| Crystal | Symmetry | System | Theory | Remark | Result |
|---|---|---|---|---|---|
| amorphous ternary oxide containing indium and zinc in a mole ratio of 1 to 3 | - | O atom (bonded to 1 In and 3 Zn; 2.78 Å from the defect) at interstitial H (charge +1; as a hydroxyl; nearest metals Zn at 2.4 Å, Zn at 2.5 Å, Zn at 2.5 Å, Zn at 2.5 Å and In at 2.6 Å) | r2SCAN meta-GGA | not checked against measurements; a learned potential made the glass; without the cell's charged background, about 0.2 eV higher per unit of positive charge; with the core hole its sign may differ | initial-state contribution to the O 1s binding energy shift from the average over O atoms in the defect-free film -0.08 eV; initial-state O 1s core-level shift (CLS) from the same atom's binding energy in the pristine structure -0.05 eV |
| CaPd$_{2}$P$_{2}$ | I4/mmm | - | LAK | not checked against measurements | G/A (ballistic) across (001) 0.654 ×10¹⁵ S/m²; G/A (ballistic) across (100) 0.487 ×10¹⁵ S/m²; G/A (ballistic) across (110) 0.499 ×10¹⁵ S/m²; G/A (ballistic) across (101) 0.534 ×10¹⁵ S/m²; G/A (ballistic) across (111) 0.514 ×10¹⁵ S/m²; mean ballistic G/A, averaged over all planes 0.565 ×10¹⁵ S/m² |
| Ir_Hf substitutional defect in amorphous Hf$_{41}$Si$_{11}$N$_{48}$ | - | avg. over sites | r2SCAN meta-GGA | not checked against measurements; a learned potential made the glass; some hops differ from the host atom's; some hops don't start from their lowest state; sites were chosen for an easy hop of the host's atom | E$_{bind}$ to an adjacent Hf vacancy (> 0 for attraction) -1.62 eV; Q − Q$_{self}$ for the vacancy hop, with Hf as the self-diffusing atom (barrier difference less binding) 0.84 eV |
| α-cristobalite SiO$_{2}$(101) slab bearing 4.9 single silanols (≡Si-OH) per square nanometer of surface | - | gain peak (mostly the bend of CH bonded to two C and Hf) in the infrared difference spectrum (after less before, reacting groups only, field normal to the surface, 20 cm-1 line width) of the step O-H* + Hf(MeCp)2Me(OMe) → O-Hf(MeCp)2(OMe)* + CH4, lateral cell size 1.6 nm² | r²SCAN+rVV10 | such values missed their lab check in r2SCAN+rVV10; the product may have lower forms | harmonic normal-mode frequency 1253 1/cm |
| bare Mo(110) | - | surface Mo atom (bonded to H and 10 Mo, and to S of the adsorbate; 0.1 Å above the adsorbate-free surface's top heavy atom) beside reacted HexSH (split into C6H13S (on Mo) and H (on Mo)), coverage 0.89 per nm² | r²SCAN on r²SCAN+rVV10 geometries | other products may be lower | net Bader charge of the molybdenum atom in the ground state 0.31 e; Bader atomic charge q(Mo) in the core-hole final state, hole charge counted -0.14 e |
| rutile TiO$_{2}$ | - | Sn incorporated on the Ti sublattice | HSE06 hybrid DFT | not converged with the cell's size; a charge may not be stable | emission FWHM at 300 K for electron capture in charge state +1 0.71 eV |
| a-InGaZnO$_{4}$ at a low density of 4.75 g/cm³ | - | Zn atom (bonded to 5 O at 1.91 to 2.35 Å), melt-quench model no. 8, without defects | HSE06 on r²SCAN geometries | such values missed their lab check; a learned potential made the glass | C_Q(⁶⁷Zn) -34.9 MHz |
| the aqueous equilibrium [Ga(C2H6O7P2)(OH)(H2O)3] ⇌ [Ga(C2H5O7P2)(OH)(H2O)2]⁻ + H2O + H⁺ | - | ligand, in any protonation state: 1-hydroxyethane-1,1-diphosphonate | PBE0-D3(BJ)/SMD//B3LYP-D4 with 12 explicit outer waters | the same calculation in ωB97M-V/SMD missed its lab check; the method's mean absolute error on like measurements is 2.2 log units | pKa value at 25 °C 3.5 |
| surface reaction NH$_{3}$(ads) + O(ads) → NH$_{2}$(ads) + OH(ads) on Ir(111) | - | - | harmonic transition-state theory on rev-vdW-DF2 | this method missed its lab check on barriers | log10 k$_{fwd}$ (s⁻¹ per site, unit coverages) at 200 °C 2.9; log10 k$_{fwd}$ (s⁻¹ per site, unit coverages) at 300 °C 4.5; log10 k$_{fwd}$ (s⁻¹ per site, unit coverages) at 400 °C 5.7; log₁₀(k_−1/s⁻¹), reverse step, per site with θ = 1 for each reacting adsorbate, T = 300 °C 10.1 |
| c-BN | - | Sb incorporated on the B sublattice, at the chemical-potential limit giving the lowest formation energy, Δμ(Sb) = 0 eV, Δμ(B) = -1.6 eV (elemental references) | r²SCAN with HSE06 band edges | not converged with the cell's size; an unsure finite-size correction; not checked against measurements | formation energy in the +2 charge state with the Fermi level at the valence band maximum 6.43 eV; E$_{form}$ (E$_{F}$ at midgap) 12.22 eV |
| B-doped wurtzite GaN with B on 4.17% of cation sites | - | (0001) monodomain film, in-plane biaxial strain +3%, a single quasi-random Ga$_{46}$B$_{2}$N$_{48}$ configuration | DFT (PBEsol) | not checked against measurements | piezoelectric coefficient e$_{33}$ 1.09 C/m²; piezoelectric coefficient e$_{31}$ -0.13 C/m²; piezoelectric coefficient e$_{15}$ -0.10 C/m²; piezoelectric modulus e$_{31}$,f of a laterally clamped film -0.40 C/m² |
| B atom transfer from adsorbed BBB to the Si-terminated NiSi$_{2}$(111) surface, leaving B2* | - | - | rev-vdW-DF2 | this method missed its lab check; the surface itself rearranges; the top lies below the separated reactants or products | E$_{a}$ from the adsorbed reactant 0.78 eV |
| tetragonal P42/nmc ZrO$_{2}$ | - | epitaxial constraint: polar phase (111), biaxial strain -3%, orientation chosen by lowest energy for this phase | r²SCAN+rVV10 | the tetragonal cell is distorted, and is tetragonal only on average | average QTAIM atomic charge of Zr 2.68 e; average QTAIM atomic charge of O -1.34 e |
| the gas-phase reaction Ga(NH2)3 → Ga(NH2)2 + NH2 | - | - | ωB97M-V//PBE0-D3(BJ) | not checked against measurements | bond strength as the dissociation enthalpy at T = 298 K 374.0 kJ/mol; ΔG (298 K, 1 bar) 323 kJ/mol; ΔG (500 K, 1 bar) 289 kJ/mol; ΔG (700 K, 1 bar) 256 kJ/mol |
| isolated S⁰–Zr⁰ atom pair | - | lowest unrestricted SCF solution located | scalar-relativistic r²SCAN | - | twice the total spin projection (2S_z) at 0.5 Å 0.00; twice the total spin projection (2S_z) at 0.6 Å 0.00; twice the total spin projection (2S_z) at 0.7 Å 0.00; twice the total spin projection (2S_z) at 0.8 Å 0.00; twice the total spin projection (2S_z) at 0.9 Å 0.00; twice the total spin projection (2S_z) at 1 Å 2 |
| single tungsten atom supported on bare α-Al$_{2}$O$_{3}$(0001) | - | - | transition-state theory on HSE06//r²SCAN+rVV10 with r²SCAN+rVV10's prefactor | the same calculation in r2SCAN+rVV10 missed its lab check on barriers; assumes that the spin changes freely along the path | single-path hopping rate in the most favorable direction at 25 °C 0.33 s⁻¹; single-path hopping rate in the most favorable direction at 100 °C 150 s⁻¹; single-path hopping rate in the most favorable direction at 250 °C 160000 s⁻¹; single-path hopping rate in the most favorable direction at 400 °C 7.5e+06 s⁻¹ |
| TS2 for Si–N bond cleavage in SiF$_{3}$–NHSiH$_{3}$ (silicon nitride cluster model) by NH$_{2}$O⁻ in water | - | 3 further explicit waters, etchant at 1 mol/L, associative path; at this point: Si-O forms and Si-N breaks | B3LYP-D4/C-PCM | - | d(Si–N) for the bond to the leaving group 1.732 angstrom; imaginary frequency (absolute value) 219 1/cm; forming Si–O bond distance 2.184 angstrom; forming bond–leaving group bond angle 154 ° |
| gas-phase dissociative ionization e⁻ + MoCl2(NCMe) → MoCl2 + MeCN⁺ + 2 e⁻ | - | NCMe: acetonitrile | ωB97M-V//ωB97X-D3(BJ) | not checked against measurements; unsure, as CCSD(T) disagrees | 0 K thermochemical limit for the reaction 13.44 eV |
| Mo$_{2}$N | I4$_{1}$/amd | randomly placed Mo vacancies, 18% of Mo sites, equivalent to 12.0 per 100 total lattice sites, no thermal vibrations, isotropic average | PBEsol + Kubo-Greenwood | not checked against measurements; the perfect host distorts too; even the perfect host changes shape in PBEsol, so it may not keep this structure | ρ$_{0}$ 171 micro-ohm cm; concentration-normalised residual resistivity of the defects 14 μΩ cm per % of sites |
| bare W(110) slab | - | surface W atom (bonded to 10 W, and to N of the adsorbate; 0.1 Å above the adsorbate-free surface's top heavy atom; one of 2 alike) beside reacted Hf(NMe2)4 (split into C8H23HfN4 (on W) and H (on W)), adsorbate coverage of 0.88 per nm² | RPBE ΔSCF on r²SCAN+rVV10 geometries | its lab check passed, but had no case like this; other products may be lower | W 4f7/2 core-level binding energy (CLBE, Fermi-level reference, aligned to one measured peak) 31.18 eV; binding energy offset of the tungsten 4f7/2 photoemission peak from the substrate's own peak -0.21 eV |
| monoclinic HfO$_{2}$ | - | Cu incorporated on the Hf sublattice, charge -1, spin 1, about C1 symmetry, nucleus: Hf with 7 O at 2.03 to 2.26 Å, 3.79 Å from the atom with the most spin | r²SCAN on HSE06 geometries | hardly checked against measurements for such a metal; the ground state is unsure; the isotropic part lacks core polarization | ¹⁷⁷Hf Fermi contact hyperfine interaction 13.7 MHz; ¹⁷⁷Hf anisotropic hyperfine parameter b (A∥ = a + 2b) 1.32 MHz |
| the gas-phase dissociative ionization e⁻ + CHF2OCH3 → CH3OCHF⁺ + F + 2 e⁻ | - | parent molecule: difluoromethyl methyl ether | ωB97M-V//ωB97X-D3(BJ) | - | 0 K thermochemical limit for the reaction 12.10 eV |
| unimolecular decomposition of XeF$_{4}$(g) to XeF$_{3}$(g) and F(g) | - | - | PBE0-D3(BJ)//ωB97X-D3(BJ) | not checked against measurements | bond cleavage energy at 0 K 2.16 eV |
| NaSi$_{6}$ | Cmcm | r2SCAN-relaxed structure, a < b < c | r2SCAN meta-GGA | - | product of bulk resistivity and electron mean free path for current along a, with constant mean free path 13.0 ×10⁻¹⁶ Ω m²; product of bulk resistivity and electron mean free path for current along b, with constant mean free path 59.1 ×10⁻¹⁶ Ω m²; ρλ along the c axis at constant λ 27.8 ×10⁻¹⁶ Ω m²; resistivity-mean free path product ρλ in the constant-λ approximation (from the orientationally averaged conductivity) 23.1 ×10⁻¹⁶ Ω m² |
| 4H-SiC(0001), with one H on each top Si atom | - | etch step (*C)2SiF2 + HF(g) → (*C)SiF3 + *CH (HF breaking the Si-C back bond; once the site has reacted with 1 HF), 0.98 nm² cell | HSE06-D3(BJ)//r²SCAN+rVV10 | not checked against measurements; on the hexagonally stacked one of this polytype's two terraces; other bonds change too | energy change on forming the product from the separated reactants -0.77 eV |
| neutral complex [Zn(SO$_{4}$)(H$_{2}$O)$_{5}$] in water | - | octahedral, singlet, ligand bound by 1 sulfuryl O; ligand, in any protonation state: sulfate | ωB97M-V/SMD//B3LYP-D4 with no outer waters | - | ε$_{HOMO}$ -9.878 eV; LUMO energy level (E$_{LUMO}$, potentially a diffuse state) 0.435 eV; implicit-solvent free energy of solvation -349.0 kJ/mol; dipole moment 28.10 D |
| InGaZnO4 (R3m) with Zr on 25% of the In sites (3.1×10²¹ cm⁻³) | - | crystal with Ga and Zn in separate layers, periodic array of neutral dopants, at the undoped r2SCAN lattice, no spin-orbit coupling | LAK on r²SCAN geometries | not checked against measurements; the Fermi level is uncertain | Fermi level position above the CBM 1.742 eV |
| HfO$_{2}$/nitrided SiO$_{2}$ bilayer on a (001)-oriented silicon substrate | - | Si atom (bonded to 4 O at 1.60 to 1.64 Å; 2.4 Å into the amorphous SiO2 from the SiO2/HfO2 interface nearest the channel's lower face) in a stack | HSE06 hybrid DFT | one small model of the interface | ground-state IAO charge of Si 1.80 e |
| α-AlF3(01-12) at its sixfold site | - | ligand transfer F* + SiCl4 → Cl* + SiFCl3, which hands Cl to a top Al atom (originally bonded to 6 F; already with 1 Cl in place of as many F), 1.92 nm² cell | HSE06-D3(BJ)//r²SCAN+rVV10 | r2SCAN+rVV10 missed its lab check on barriers; the product has a lower form | effective activation energy E$_{a}$,eff (largest uphill climb from any state to a later one, desorption included) 2.20 eV |
| P21/c HfO$_{2}$ with 3.12% of the cations replaced by Mg, charge-balanced by O vacancies at 1.56% site concentration | - | coherent with the (001) plane of the polar phase at -2% biaxial strain, in its own most stable orientation, one SQS supercell (Hf$_{31}$MgO$_{63}$) | HSE06 on r²SCAN+rVV10 geometries | not checked against measurements | total energy difference with respect to the Pca2_1 ferroelectric film -53.6 meV per formula unit |
| silicon (110) surface, fully hydrogen-terminated with one H per top Si atom, after adsorbing 4.8 HF per nm² | - | lateral cell area of 1.25 nm² | r²SCAN+rVV10 | a rebuilt layer, which a real surface needn't reach | mean Bader charge before the modification, lifted surface Si bonded to 3 F of the added atoms 0.67 e; mean q$_{Bader}$(Si) after modification, lifted surface Si bonded to 3 added F atoms 2.13 e; mean length before the modification step of the back bonds to silicon that remain intact, at a lifted surface silicon atom bonded to 3 of the added fluorine atoms 2.344 angstrom; ⟨d_Si–Si⟩ of intact back bonds on the modified surface (lifted surface Si bearing 3 added F) 2.330 angstrom |
| PH$_{3}$ on a fluorinated bixbyite In$_{2}$O$_{3}$(111) slab with 3.4 F in bridging sites per nm² | - | undissociated, 0.56 molecules/nm² | r²SCAN+rVV10 | - | E$_{def}$,surf 0.12 eV; adsorbate deformation energy 0.08 eV; adsorbate-surface interaction energy relative to the deformed fragments -1.05 eV; non-local van der Waals contribution to the adsorption energy -0.19 eV; ΔZPE of adsorption 0.08 eV; largest harmonic wavenumber of the adsorbed species 2492 1/cm |